Relaxed structures from a DFT study of these cases:
- C on O's site with added H near the interface of amorphous HfO2 on amorphous InGaZnO4
- C on O's site near the interface of amorphous HfO2 on amorphous InGaZnO4

They can include metastable forms and reference structures, such as a clean host or a free molecule. Learned potentials proposed many of the starting structures, and made any amorphous part.

A periodic cell (CGa20Hf40In20O159Zn20, charge -2), relaxed in r2SCAN:
260
Lattice="11 0 0 0 11 0 0 0 26.3517" pbc="T T T"
O 7.822 1.093 0.054
O 6.022 8.465 0.128
In 1.656 9.4 0.262
O 4.338 5.776 0.414
O 5.12 0.153 0.491
O 3.387 8.352 0.646
Ga 0.835 4.417 0.712
In 9.442 2.269 0.871
O 10.34 5.711 0.899
Zn 5.199 2.102 0.98
O 0.111 8.068 1.15
O 7.168 5.571 1.645
O 7.622 9.857 1.553
Zn 6.953 7.63 1.666
O 0.687 10.419 1.845
In 4.762 9.656 1.855
In 1.854 1.135 1.961
O 0.733 2.934 1.988
O 1.803 5.458 1.972
In 9.664 9.608 1.956
Zn 7.202 0.675 2.11
O 3.644 2.233 2.212
In 3.578 6.691 2.156
O 6.615 2.562 2.26
Ga 8.957 5.626 2.284
Ga 0.602 6.859 2.49
O 8.739 7.571 2.492
O 9.204 3.772 2.576
O 9.153 1.034 2.708
O 5.271 7.832 2.78
Zn 2.96 3.879 2.883
Zn 6.191 4.341 2.899
O 3.143 10.523 2.894
O 1.944 7.934 3.106
O 4.494 5.025 3.453
O 5.825 10.956 3.464
Ga 1.516 9.714 3.634
O 10.451 5.98 3.66
Zn 4.193 1.023 3.758
Zn 8.102 2.608 3.796
In 0.089 3.925 3.793
O 10.415 9.491 3.982
O 1.219 0.767 4.146
O 7.543 5.899 4.412
In 10.143 0.623 4.608
O 1.993 4.03 4.563
In 5.645 7.136 4.723
In 8.983 7.573 4.69
O 6.673 3.237 4.987
O 7.086 8.627 4.984
Ga 6.744 10.391 4.952
O 3.545 6.837 5.06
O 9.977 2.853 5.167
O 8.155 0.56 5.394
O 3.751 1.825 5.429
O 1.922 9.436 5.524
In 3.625 4.803 5.59
Ga 7.229 4.772 5.862
In 2.001 0.847 6.213
Zn 5.428 2.147 6.181
Zn 0.06 9.212 6.227
O 5.628 5.62 6.299
Ga 2.81 7.989 6.27
O 5.967 0.013 6.522
O 10.924 0.097 6.506
C 9.779 7.854 6.642
Ga 10.003 3.516 6.916
O 4.545 8.503 6.855
Ga 7.745 0.91 7.238
O 8.432 4.586 7.206
O 0.202 4.788 7.446
Ga 10.902 6.635 7.533
O 1.801 7.006 7.483
O 3.523 4.245 7.589
Zn 5.441 6.996 7.699
Ga 4.85 10.111 7.703
O 3.124 10.795 7.741
O 1.11 2 7.796
O 9.18 2.133 7.825
O 6.48 2.24 7.765
Zn 1.929 5.107 8.268
In 8.643 8.534 8.338
In 10.566 0.663 8.54
O 8.442 10.678 8.457
O 7.045 7.349 8.63
In 7.787 3.508 9.019
O 0.643 9.743 9.038
O 4.484 6.406 9.246
Zn 2.199 2.221 9.277
Ga 4.389 4.493 9.292
Ga 2.449 10.039 9.315
O 5.568 10.591 9.315
O 10.516 6.901 9.429
Zn 5.565 1.502 9.491
O 4.044 2.683 9.731
O 6.18 4.554 9.916
O 3.708 8.861 9.934
O 2.482 5.264 10.166
O 7.325 1.88 10.324
O 9.346 3.963 10.333
Ga 0.047 8.597 10.386
O 2.412 0.433 10.469
In 6.387 6.705 10.494
Ga 3.191 7.103 10.518
O 9.219 8.993 10.467
O 10.08 1.001 10.565
Ga 9.836 5.702 10.669
In 8.221 10.993 10.739
O 1.379 2.653 11.032
Ga 5.032 9.908 11.07
O 1.56 7.862 11.176
O 6.506 8.744 11.259
O 8.282 6.327 11.467
Zn 0.76 0.629 11.562
O 5.322 0.861 11.717
Ga 1.739 4.318 11.693
In 3.49 1.795 11.752
O 0.114 5.221 11.892
O 4.582 6.68 11.869
Zn 6.465 2.609 11.973
In 9.721 2.904 12.14
O 3.503 3.849 12.25
O 0.27 9.808 12.293
In 8.471 8.286 12.47
O 4.231 9.444 12.697
Ga 4.559 5.151 12.849
O 8.195 10.404 12.807
O 7.968 2.036 13.014
Ga 1.09 8.262 13.017
O 6.178 4.26 13.093
O 10.812 1.482 13.215
O 10.39 7.435 13.305
Zn 5.486 8.134 13.295
O 2.639 0.914 13.418
Zn 7.796 5.524 13.486
O 2.018 6.615 13.516
O 1.246 3.862 13.627
Zn 10.052 10.677 13.56
O 7.139 7.329 13.722
O 9.432 4.408 13.846
Hf 0.197 5.602 14.029
Zn 3.341 10.221 14.168
Hf 1.391 2.061 14.463
Hf 7.439 0.888 14.57
O 4.316 5.457 14.692
O 1.845 8.814 14.727
O 5.63 2.164 15.057
O 4.689 8.156 15.209
Hf 2.996 7.014 15.269
O 9.018 10.803 15.256
Hf 5.694 4.144 15.354
O 7.386 5.056 15.549
O 0.717 0.289 15.59
O 6.09 10.753 15.71
O 8.396 2.242 15.753
O 10.203 5.914 15.828
O 2.87 2.526 15.865
O 0.053 2.746 15.928
O 1.687 5.52 15.885
Hf 9.183 4.166 16.11
O 3.409 10.595 16.09
Hf 9.997 1.058 16.508
Hf 4.505 1.193 16.504
Hf 5.761 8.984 16.693
Hf 1.284 9.676 16.688
O 7.461 8.022 16.897
O 2.367 7.8 17.124
O 10.753 8.199 17.092
O 5.422 4.263 17.315
Hf 1.752 3.332 17.448
Hf 0.555 6.346 17.382
O 10.867 4.302 17.642
O 10.428 10.537 17.819
O 8.3 4.601 17.9
O 5.026 7.35 17.861
O 5.824 1.436 18.026
Hf 6.706 6.07 18.114
Hf 9.001 8.724 18.105
O 9.339 1.946 18.266
O 3.456 2.268 18.266
O 2.21 10.236 18.342
O 5.084 9.872 18.506
O 2.093 5.11 18.567
O 7.937 10.38 18.553
O 1.02 1.966 18.659
Hf 3.511 8.475 18.978
Hf 5.192 3.197 19.124
O 8.073 7.162 19.17
Hf 9.776 3.765 19.259
O 10.564 6.117 19.292
Hf 9.624 0.418 19.607
Hf 6.268 0.214 19.711
Hf 2.524 0.835 19.654
O 5.813 5.285 19.684
O 1.645 7.766 19.695
O 9.941 8.863 19.968
O 6.822 2.511 20.136
Hf 1.345 5.751 20.343
O 4.536 1.261 20.363
O 8.604 4.787 20.516
O 0.463 0.153 20.595
O 4.241 7.587 20.633
O 2.964 9.918 20.604
O 9.643 2.199 20.747
O 0.377 4.026 20.713
O 4.143 3.825 20.771
O 8.064 0.163 20.9
Hf 9.232 6.715 20.872
Hf 0.766 9.111 21.009
O 2.232 1.988 21.363
O 5.942 9.92 21.435
Hf 4.641 5.721 21.561
Hf 7.499 3.554 21.704
O 0.128 7.031 21.741
Hf 0.34 2.241 21.845
O 7.872 7.848 21.84
O 2.513 5.929 21.965
Hf 4.148 9.239 22.234
Hf 4.085 2.337 22.298
O 6.482 5.221 22.268
Hf 7.864 9.798 22.387
O 2.039 8.699 22.596
O 10.014 9.574 22.576
O 3.99 0.241 22.831
O 8.93 5.673 22.842
O 6.118 2.429 22.851
O 5.053 7.404 23.07
O 4.119 4.306 23.195
O 8.655 2.932 23.251
O 0.572 0.84 23.449
Hf 1.507 6.968 23.42
O 0.35 3.416 23.499
Hf 7.215 6.755 23.529
O 8.455 0.151 24.002
O 7.19 8.791 24.108
O 3.206 2.142 24.274
Hf 9.657 4.457 24.316
Hf 10.346 10.458 24.367
O 3.932 9.297 24.49
O 6.064 0.342 24.584
Hf 7.248 2.032 24.57
O 0.071 6.057 24.593
O 2.938 6.379 24.678
Hf 4.067 0.272 24.862
O 5.865 5.879 24.872
O 0.575 8.685 24.898
Hf 1.15 2.109 25
Hf 3.971 4.399 25.158
O 8.463 6.396 25.234
Hf 4.562 7.471 25.305
O 8.207 3.641 25.608
O 5.529 3.106 25.687
Hf 10.126 7.329 25.847
Hf 7.24 10.064 25.793
O 10.711 0.887 25.896
O 10.711 3.427 25.924
O 9.241 9.284 25.882
O 2.226 3.745 25.998
O 2.327 0.447 26.113
Zn 6.867 4.919 26.226

A periodic cell (CGa20Hf40In20O159Zn20, charge +4), relaxed in r2SCAN:
260
Lattice="11 0 0 0 11 0 0 0 26.3517" pbc="T T T"
O 7.912 1.053 0.061
O 6.115 8.422 0.143
In 1.866 9.322 0.22
O 5.271 0.066 0.463
O 4.637 5.595 0.484
Ga 0.995 4.466 0.718
In 9.514 2.279 0.806
O 3.505 8.193 0.809
Zn 5.277 2.013 0.916
O 10.502 5.7 0.913
O 0.399 8.029 1.169
O 7.702 9.805 1.565
O 7.377 5.636 1.705
Zn 7.158 7.717 1.669
In 9.769 9.723 1.713
In 1.91 1.131 1.793
In 4.859 9.574 1.83
O 0.743 10.365 1.943
Zn 7.306 0.641 2.019
O 2.001 5.557 1.992
O 3.721 2.18 2.103
O 0.974 3.031 2.054
In 3.92 6.487 2.212
O 6.682 2.487 2.28
Ga 9.174 5.634 2.256
Zn 6.188 4.305 2.439
O 8.997 7.648 2.411
O 9.335 3.761 2.602
Ga 0.85 6.907 2.563
O 9.294 0.955 2.683
Zn 2.91 3.764 2.842
O 3.231 10.552 2.827
O 5.511 7.795 2.851
O 4.616 4.687 3.379
O 5.914 10.898 3.358
O 1.949 8.037 3.547
Zn 4.348 1.061 3.596
Ga 1.612 9.898 3.621
Zn 8.157 2.583 3.698
O 10.6 6.032 3.676
In 0.134 3.903 3.839
O 1.244 0.821 4.1
In 9.289 7.674 4.538
O 2.015 4.041 4.593
O 10.53 9.424 4.621
In 10.22 0.632 4.671
O 7.9 6.013 4.713
O 3.852 6.633 4.695
Ga 6.934 10.336 4.749
In 5.967 7.134 4.792
O 7.435 8.63 5.036
O 6.963 3.099 5.134
O 10.005 2.83 5.23
O 8.232 0.557 5.316
O 3.867 2.007 5.283
Ga 2.906 8.011 5.316
In 3.801 4.616 5.464
O 2.27 9.73 5.49
Ga 7.383 4.681 5.857
In 2.254 0.87 6.01
Zn 5.595 2.039 6.002
O 1.248 7.392 6.232
O 5.944 10.957 6.213
O 5.752 5.472 6.281
O 4.6 8.302 6.53
Zn 0.429 9.421 6.455
O 10.21 6.826 6.642
O 0.255 0.489 6.701
C 0.506 6.58 6.849
Ga 10.036 3.075 7.036
Ga 7.663 0.692 7.128
Ga 4.842 9.947 7.31
O 8.569 4.508 7.388
O 3.278 4.667 7.473
Zn 5.332 6.811 7.645
O 3.335 10.988 7.695
O 6.353 1.966 7.792
Ga 8.923 6.263 7.949
O 8.512 10.262 7.921
O 8.986 1.887 7.952
O 0.546 3.425 7.951
Zn 1.435 5.166 7.994
O 7.342 7.107 8.292
O 0.315 9.167 8.412
In 10.301 0.134 8.666
O 5.756 10.174 8.892
In 7.544 3.128 9.115
Zn 5.096 1.227 9.189
Zn 1.626 2.422 9.164
Ga 4.048 4.5 9.202
In 7.525 9.011 9.218
O 4.474 6.417 9.268
Ga 2.594 10.37 9.308
O 10.086 6.395 9.365
O 3.632 2.672 9.451
O 1.207 0.483 9.618
O 3.388 8.792 9.839
O 5.96 4.399 9.896
Ga 10.827 8.148 9.869
O 2.237 5.278 9.995
O 3.908 0.221 10.499
O 9.664 0.891 10.523
O 6.502 1.78 10.55
Ga 2.945 7.034 10.45
O 9.241 8.881 10.515
O 8.699 3.796 10.744
In 6.131 6.407 10.722
Ga 9.454 5.499 10.871
O 6.344 8.546 10.898
Ga 4.763 9.558 10.935
O 1.228 7.769 10.994
O 1.294 2.596 11.086
In 7.92 0.572 11.469
Zn 0.369 0.663 11.527
In 3.311 1.928 11.546
O 8.055 6.398 11.589
Ga 1.595 4.342 11.671
Zn 6.567 3.321 11.842
O 4.29 6.758 11.818
O 10.862 5.028 11.911
O 3.456 3.973 12.042
In 8.659 8.405 12.535
O 0.211 9.923 12.489
In 9.669 3.116 12.598
O 4.506 9.679 12.749
Ga 4.261 5.319 12.947
Ga 1.008 8.278 12.892
O 7.765 2.105 12.966
O 6.051 4.666 13.079
O 7.71 10.346 13.055
O 2.713 1.05 13.299
O 10.755 1.532 13.258
O 10.38 7.425 13.34
O 1.973 6.65 13.391
O 1.214 3.913 13.615
Zn 5.76 8.627 13.644
Zn 7.687 5.794 13.803
O 7.293 7.643 13.846
O 9.324 4.585 14.027
Zn 10.411 10.659 14.029
Zn 3.289 10.323 14.122
Hf 0.198 5.684 14.161
Hf 1.461 2.116 14.49
O 1.873 8.883 14.609
Hf 7.382 0.909 14.709
O 4.18 5.523 14.763
O 5.63 2.249 15.096
Hf 2.975 7.195 15.241
O 4.724 8.253 15.296
O 9.004 10.853 15.333
Hf 5.584 4.225 15.447
O 0.694 0.306 15.506
O 8.428 2.321 15.743
O 7.288 5.15 15.688
O 1.615 5.722 15.794
O 6.061 10.795 15.764
O 2.891 2.631 15.86
O 0.107 2.778 15.934
O 10.16 5.994 15.923
O 3.316 10.731 16.039
Hf 9.161 4.242 16.238
Hf 4.503 1.244 16.557
Hf 10.009 1.15 16.567
Hf 1.336 9.75 16.744
Hf 5.842 9.003 16.83
O 7.528 8.032 16.956
O 2.414 7.895 17.099
O 10.816 8.262 17.126
O 5.334 4.268 17.361
Hf 0.594 6.41 17.442
Hf 1.77 3.345 17.513
O 10.891 4.34 17.646
O 10.519 10.615 17.825
O 5.082 7.392 17.918
O 5.861 1.46 18.04
O 8.3 4.627 17.992
Hf 6.779 6.115 18.182
Hf 9.066 8.755 18.158
O 9.37 2.011 18.292
O 3.473 2.248 18.274
O 2.269 10.277 18.369
O 2.125 5.148 18.537
O 5.118 9.922 18.546
O 8.001 10.418 18.561
O 1.033 2.001 18.721
Hf 3.566 8.498 19.034
Hf 5.227 3.199 19.161
O 8.147 7.188 19.218
Hf 9.868 3.813 19.332
O 10.627 6.113 19.336
Hf 9.706 0.46 19.636
Hf 2.579 0.844 19.709
O 5.87 5.282 19.719
O 1.704 7.77 19.689
Hf 6.347 0.262 19.755
O 10.026 8.891 19.993
O 6.872 2.494 20.148
O 4.584 1.281 20.388
Hf 1.438 5.77 20.381
O 0.527 0.177 20.639
O 8.687 4.81 20.582
O 3.02 9.922 20.63
O 0.474 4.04 20.743
O 4.314 7.606 20.674
O 9.699 2.236 20.778
O 4.176 3.836 20.793
O 8.159 0.181 20.924
Hf 9.325 6.737 20.922
Hf 0.835 9.121 21.062
O 2.299 1.994 21.41
O 6.024 9.947 21.459
Hf 4.74 5.713 21.581
Hf 7.57 3.533 21.712
O 0.241 7.032 21.769
Hf 0.408 2.25 21.868
O 7.944 7.87 21.852
O 2.617 5.922 22
Hf 4.226 9.226 22.248
Hf 4.155 2.34 22.314
O 6.586 5.224 22.282
Hf 7.937 9.816 22.401
O 2.142 8.686 22.628
O 10.131 9.56 22.603
O 4.054 0.216 22.856
O 6.198 2.406 22.85
O 9.052 5.731 22.898
O 5.128 7.425 23.118
O 4.229 4.292 23.213
O 8.719 2.97 23.291
O 0.639 0.857 23.484
O 0.436 3.426 23.527
Hf 7.333 6.759 23.528
Hf 1.638 6.948 23.456
O 8.57 0.134 24.031
O 7.311 8.774 24.137
O 3.279 2.133 24.305
Hf 9.761 4.464 24.342
Hf 10.457 10.453 24.369
O 6.167 0.298 24.537
Hf 7.308 2.034 24.575
O 0.191 6.048 24.626
O 3.971 9.271 24.609
O 3.049 6.341 24.783
Hf 4.172 0.262 24.857
O 5.987 5.857 24.851
O 0.685 8.673 24.921
Hf 1.241 2.144 24.996
Hf 4.12 4.331 25.173
O 8.588 6.395 25.303
Hf 4.68 7.431 25.301
O 5.628 2.968 25.632
O 8.313 3.627 25.682
Hf 7.293 10.046 25.767
Hf 10.288 7.314 25.891
O 9.372 9.284 25.941
O 10.85 0.893 25.99
O 10.84 3.45 25.961
O 2.357 3.734 26.034
O 2.431 0.369 26.145
Zn 7.136 5.106 26.192

A periodic cell (CGa20Hf40In20O159Zn20, charge +6), relaxed in r2SCAN:
260
Lattice="11 0 0 0 11 0 0 0 26.3517" pbc="T T T"
O 7.897 1.112 0.058
In 1.8 9.457 0.15
O 6.065 8.473 0.157
O 5.304 0.126 0.438
Ga 0.954 4.523 0.616
O 3.446 8.26 0.672
In 9.552 2.267 0.756
O 10.433 5.809 0.851
Zn 5.276 2.087 0.966
O 0.21 8.166 1.081
O 4.366 4.927 1.637
O 7.729 9.817 1.57
O 7.268 5.632 1.686
Zn 7.059 7.718 1.719
In 1.981 1.175 1.814
In 4.867 9.629 1.792
In 9.796 9.79 1.784
O 0.819 10.443 1.789
O 1.017 3.064 1.94
O 1.792 5.596 1.939
Zn 7.266 0.672 2.02
Ga 9.067 5.635 2.139
O 3.791 2.14 2.23
In 3.59 6.754 2.205
O 6.617 2.564 2.388
Ga 0.553 6.909 2.361
O 9.395 3.811 2.489
Zn 5.984 4.403 2.542
O 8.873 7.534 2.463
Zn 3.021 3.87 2.592
O 9.277 1.047 2.659
O 3.238 10.513 2.762
O 5.321 7.807 2.886
O 1.901 7.921 3.232
O 5.912 10.881 3.338
Zn 8.185 2.635 3.505
Ga 1.625 9.902 3.562
Zn 4.286 0.941 3.746
In 0.208 3.984 3.674
O 10.511 6.027 3.687
O 10.502 9.485 3.926
O 1.24 0.809 3.987
O 2.175 3.82 4.447
O 5.683 4.911 4.44
In 9.379 7.82 4.515
In 10.245 0.512 4.634
Ga 6.893 10.186 4.692
O 3.578 6.321 4.753
In 5.733 7.088 4.847
O 7.405 8.439 4.841
Ga 2.416 7.64 5.047
O 8.28 0.289 5.298
O 10.675 2.756 5.295
O 8.006 3.213 5.316
O 2.383 9.428 5.269
O 3.811 1.844 5.374
In 3.701 4.399 5.733
In 1.73 1.93 5.763
Ga 6.74 4.362 5.857
O 0.732 7.413 5.909
O 5.918 10.705 6.209
Ga 9.399 3.116 6.546
O 7.029 6.066 6.464
O 9.721 6.791 6.463
O 0.39 0.405 6.599
Zn 5.185 1.589 6.598
C 0.033 6.572 6.575
O 4.792 7.969 6.553
O 5.36 3.594 6.852
Zn 1.468 9.786 6.901
Ga 7.753 0.402 7.1
O 0.468 5.612 7.226
Ga 4.814 9.628 7.273
O 2.08 3.228 7.434
O 9.167 1.7 7.698
O 8.702 4.293 7.797
Ga 8.459 6.126 7.849
Zn 5.425 6.635 7.785
O 3.196 10.339 7.775
O 3.914 5.379 7.906
O 6.58 1.566 7.951
O 8.575 10.056 8.012
Zn 1.983 5.009 8.373
O 0.372 9.129 8.42
In 10.415 0.078 8.549
Ga 4.813 3.902 8.707
O 7.045 6.947 8.866
O 5.707 9.882 8.865
Zn 2.07 2.122 8.999
In 7.94 2.793 9.19
O 9.771 6.56 9.264
Zn 5.436 0.768 9.429
O 4.073 2.345 9.374
In 7.48 8.951 9.389
Ga 2.7 10.084 9.534
O 1.369 0.345 9.605
O 6.256 4.346 9.736
Ga 10.644 8.186 9.803
O 2.093 5.375 10.233
O 3.364 8.481 10.182
O 9.744 1.045 10.355
O 6.754 1.602 10.641
O 9.19 9.088 10.656
O 4.042 10.943 10.703
O 8.747 3.804 10.843
Ga 9.578 5.501 10.78
O 1.541 2.513 10.887
In 6.412 6.241 10.883
O 0.926 7.879 11.049
Ga 2.596 6.965 11.07
O 6.412 8.471 11.156
Ga 4.733 9.202 11.269
Zn 0.474 0.765 11.416
In 3.509 1.808 11.523
O 4.421 6.494 11.536
In 8.244 0.413 11.557
Ga 1.684 4.196 11.663
O 8.308 6.399 11.744
Zn 6.783 3.194 11.813
O 10.929 4.975 11.892
O 3.567 3.787 12.1
O 0.227 10.082 12.5
In 9.738 3.174 12.64
In 8.676 8.391 12.639
O 6.254 4.738 12.759
Ga 4.429 5.191 12.822
Ga 0.949 8.435 12.916
O 7.936 2.039 13.014
O 4.364 9.253 13.045
O 2.143 6.815 13.071
O 10.927 1.63 13.193
O 7.675 10.336 13.162
O 2.838 1.048 13.32
O 10.445 7.498 13.476
O 1.355 3.964 13.587
Zn 7.761 5.763 13.786
O 7.399 7.61 13.999
Zn 5.914 8.679 13.976
Zn 10.487 10.812 14.046
O 9.456 4.623 14.07
Hf 0.272 5.737 14.101
Zn 3.295 10.363 14.183
Hf 1.6 2.17 14.475
O 4.329 5.596 14.61
O 1.871 8.892 14.634
Hf 7.453 0.941 14.752
O 5.71 2.292 15.155
Hf 3.142 7.321 15.154
O 9.086 10.913 15.353
O 0.766 0.349 15.522
Hf 5.535 4.249 15.557
O 7.309 5.005 15.587
O 1.725 5.894 15.63
O 4.867 8.266 15.59
O 8.559 2.359 15.758
O 6.094 10.795 15.773
O 3.033 2.723 15.856
O 0.267 2.821 15.931
O 10.282 5.987 15.917
O 3.291 10.78 16.076
Hf 9.205 4.29 16.221
Hf 4.573 1.208 16.574
Hf 10.104 1.214 16.589
Hf 1.373 9.739 16.718
O 7.637 7.794 16.985
O 2.524 7.904 17.077
O 10.893 8.254 17.122
Hf 6.099 9.096 17.066
Hf 0.702 6.418 17.374
Hf 1.811 3.311 17.507
O 5.377 4.459 17.462
O 10.939 4.333 17.679
O 10.418 10.591 17.799
O 5.96 1.565 18.021
O 8.343 4.676 17.995
Hf 9.118 8.701 18.142
O 5.258 7.534 18.156
O 9.383 1.984 18.319
O 3.524 2.255 18.268
Hf 6.857 6.162 18.277
O 7.637 10.109 18.305
O 2.199 10.233 18.409
O 2.175 5.161 18.486
O 4.968 10.122 18.516
O 1.052 1.88 18.611
Hf 3.605 8.547 19.024
Hf 5.273 3.25 19.176
Hf 9.869 3.795 19.324
O 10.685 6.2 19.326
O 8.206 7.234 19.334
Hf 6.378 0.312 19.679
Hf 9.91 0.439 19.651
Hf 2.644 0.834 19.668
O 1.781 7.785 19.701
O 6.015 5.279 19.883
O 10.096 9.039 19.949
O 6.915 2.556 20.169
Hf 1.474 5.785 20.33
O 4.646 1.345 20.368
O 8.766 4.829 20.629
O 3.069 9.961 20.637
O 8.221 0.099 20.694
O 0.66 0.203 20.671
O 0.513 4.056 20.677
O 4.351 7.672 20.73
O 9.818 2.193 20.759
O 4.166 3.919 20.752
Hf 9.382 6.755 20.959
Hf 0.915 9.134 21.038
O 2.347 2.051 21.314
O 6.057 10.033 21.442
Hf 4.736 5.786 21.574
Hf 7.484 3.69 21.711
Hf 0.479 2.287 21.848
O 0.277 7.094 21.77
O 7.993 7.928 21.907
O 2.619 5.962 21.997
Hf 4.162 2.39 22.247
Hf 4.256 9.331 22.238
Hf 7.958 9.913 22.352
O 6.529 5.323 22.464
O 2.189 8.708 22.631
O 10.119 9.643 22.557
O 4.076 0.326 22.819
O 6.181 2.487 22.848
O 9.04 5.826 22.917
O 8.704 3.052 23.193
O 4.204 4.351 23.17
O 5.163 7.482 23.177
Hf 1.639 6.981 23.448
O 0.701 0.909 23.46
O 0.449 3.485 23.49
Hf 7.332 6.896 23.531
O 8.581 0.28 23.927
O 7.264 8.899 24.111
O 3.288 2.244 24.24
Hf 9.78 4.472 24.262
Hf 10.443 10.54 24.317
O 6.196 0.354 24.506
Hf 7.328 2.071 24.519
O 3.969 9.442 24.531
O 0.144 6.117 24.596
Hf 4.213 0.429 24.832
O 3.044 6.414 24.864
O 0.658 8.748 24.86
Hf 1.265 2.184 24.984
Hf 4.121 4.338 25.077
Hf 4.617 7.645 25.202
O 5.65 5.842 25.275
O 8.439 6.53 25.308
O 5.583 2.956 25.619
O 8.315 3.672 25.601
Hf 10.194 7.432 25.79
Hf 7.284 10.109 25.783
O 10.843 0.945 25.919
O 10.814 3.498 25.907
O 9.332 9.399 25.861
O 2.342 3.826 25.956
O 2.461 0.511 26.085
Zn 7.16 5.093 26.176
